Relaxed structures from a DFT study of SiF2 adsorbed on Si-terminated ZrSi2(021) (axes c < a < b)

They can include metastable forms and reference structures, such as a clean host or a free molecule. Learned potentials proposed many of the starting structures, and made any amorphous part.

A slab (F2Si37Zr18), relaxed in rev-vdW-DF2 with the first 30 atoms held:
57
Lattice="9.9472 0 0 -3.7619 9.2084 0 0 0 25" pbc="T T F"
Si 2.498 0.55 6
Si 4.559 3.619 6
Si 6.621 6.689 6
Si 7.399 1.712 6.352
Si -0.487 4.781 6.352
Si 1.575 7.851 6.352
Zr 9.669 0.187 7.045
Zr 1.783 3.256 7.045
Zr 3.845 6.326 7.045
Zr 4.782 1.242 7.301
Zr 6.844 4.311 7.301
Zr -1.041 7.381 7.301
Si -0.833 2.787 7.994
Si 1.229 5.856 7.994
Si 3.291 8.926 7.994
Si 2.007 0.879 8.345
Si 4.068 3.949 8.345
Si 6.13 7.018 8.345
Si 5.917 2.707 9.291
Si -1.969 5.777 9.291
Si 0.093 8.846 9.291
Si 8.756 0.8 9.642
Si 0.871 3.869 9.642
Si 2.932 6.939 9.642
Zr 3.141 2.345 10.335
Zr 5.202 5.414 10.335
Zr -2.683 8.484 10.335
Zr 6.14 0.33 10.591
Zr 8.202 3.4 10.591
Zr 0.316 6.469 10.591
Si 0.51 1.884 11.28
Si 2.572 4.954 11.28
Si 4.632 8.024 11.295
Si 5.422 3.052 11.647
Si -0.413 9.173 11.647
Si -2.484 6.123 11.667
Si 7.24 1.828 12.589
Si -0.651 4.892 12.571
Si 1.407 7.954 12.589
Si 2.258 2.938 12.924
Si 4.324 6.047 13.018
Si -3.601 9.057 13.019
Zr 4.594 1.369 13.584
Zr 6.619 4.467 13.656
Zr -1.271 7.53 13.656
Zr -0.392 2.51 13.837
Zr 1.652 5.553 13.837
Zr 3.721 8.637 13.886
Si 1.915 1.029 14.479
Si 3.895 3.977 14.479
Si 5.939 7.147 14.568
Si 7.027 1.978 14.929
Si -0.85 5.025 14.903
Si 1.188 8.095 14.929
Si 2.747 2.609 16.075
F 1.652 3.345 17.009
F 3.736 1.944 17.166

A slab (F2Si37Zr18), relaxed in rev-vdW-DF2 with the first 30 atoms held:
57
Lattice="9.9472 0 0 -3.7619 9.2084 0 0 0 25" pbc="T T F"
Si 2.498 0.55 6
Si 4.559 3.619 6
Si 6.621 6.689 6
Si 7.399 1.712 6.352
Si -0.487 4.781 6.352
Si 1.575 7.851 6.352
Zr 9.669 0.187 7.045
Zr 1.783 3.256 7.045
Zr 3.845 6.326 7.045
Zr 4.782 1.242 7.301
Zr 6.844 4.311 7.301
Zr -1.041 7.381 7.301
Si -0.833 2.787 7.994
Si 1.229 5.856 7.994
Si 3.291 8.926 7.994
Si 2.007 0.879 8.345
Si 4.068 3.949 8.345
Si 6.13 7.018 8.345
Si 5.917 2.707 9.291
Si -1.969 5.777 9.291
Si 0.093 8.846 9.291
Si 8.756 0.8 9.642
Si 0.871 3.869 9.642
Si 2.932 6.939 9.642
Zr 3.141 2.345 10.335
Zr 5.202 5.414 10.335
Zr -2.683 8.484 10.335
Zr 6.14 0.33 10.591
Zr 8.202 3.4 10.591
Zr 0.316 6.469 10.591
Si 0.521 1.877 11.301
Si 2.572 4.956 11.28
Si 4.632 8.022 11.28
Si 5.408 3.066 11.649
Si -2.493 6.111 11.649
Si -0.427 9.195 11.662
Si 7.242 1.835 12.576
Si -0.661 4.88 12.577
Si 1.375 7.985 12.658
Si 2.286 2.943 13.009
Si 4.309 6.015 12.986
Si -3.56 9.05 13.009
Zr 4.588 1.44 13.595
Zr 6.607 4.469 13.638
Zr -1.299 7.484 13.593
Zr -0.402 2.497 13.863
Zr 1.661 5.556 13.869
Zr 3.732 8.641 13.869
Si 1.813 1.012 14.5
Si 3.885 4.093 14.526
Si 5.926 7.136 14.525
Si 7.034 1.964 14.915
Si -0.857 5.022 14.916
Si 1.225 8.087 15.044
Si 3.219 0.068 16.1
F 3.845 1.153 17.121
F -1.327 8.269 17.093

A slab (F2Si37Zr18), relaxed in rev-vdW-DF2 with the first 30 atoms held:
57
Lattice="9.9472 0 0 -3.7619 9.2084 0 0 0 25" pbc="T T F"
Si 2.498 0.55 6
Si 4.559 3.619 6
Si 6.621 6.689 6
Si 7.399 1.712 6.352
Si -0.487 4.781 6.352
Si 1.575 7.851 6.352
Zr 9.669 0.187 7.045
Zr 1.783 3.256 7.045
Zr 3.845 6.326 7.045
Zr 4.782 1.242 7.301
Zr 6.844 4.311 7.301
Zr -1.041 7.381 7.301
Si -0.833 2.787 7.994
Si 1.229 5.856 7.994
Si 3.291 8.926 7.994
Si 2.007 0.879 8.345
Si 4.068 3.949 8.345
Si 6.13 7.018 8.345
Si 5.917 2.707 9.291
Si -1.969 5.777 9.291
Si 0.093 8.846 9.291
Si 8.756 0.8 9.642
Si 0.871 3.869 9.642
Si 2.932 6.939 9.642
Zr 3.141 2.345 10.335
Zr 5.202 5.414 10.335
Zr -2.683 8.484 10.335
Zr 6.14 0.33 10.591
Zr 8.202 3.4 10.591
Zr 0.316 6.469 10.591
Si 0.508 1.883 11.28
Si 2.583 4.946 11.302
Si 4.635 8.026 11.28
Si -2.477 6.135 11.649
Si -0.431 9.18 11.649
Si 5.398 3.056 11.661
Si -0.643 4.904 12.576
Si 1.402 7.949 12.576
Si 7.2 1.846 12.659
Si 2.264 2.91 13.008
Si 4.348 6.013 13.008
Si -3.576 9.084 12.986
Zr 4.526 1.346 13.593
Zr 6.651 4.51 13.595
Zr -1.277 7.539 13.637
Zr -0.391 2.501 13.87
Zr 1.661 5.566 13.863
Zr 3.722 8.624 13.869
Si 1.804 0.996 14.526
Si 3.876 4.078 14.498
Si 5.946 7.162 14.525
Si -0.85 5.033 14.915
Si 1.205 8.092 14.915
Si 7.048 1.945 15.045
Si 5.283 3.139 16.101
F 4.511 2.15 17.12
F 5.921 4.244 17.094
